HF adsorbed on α-quartz SiO2(10-10) with 7.6 vicinal silanols per nm², coverage 0.76 per nm², intact; ωB97M-V//r2SCAN+rVV10 (remark: the same calculation in r2SCAN+rVV10 missed its lab check); adsorption energy (negative if bound) -0.55 eV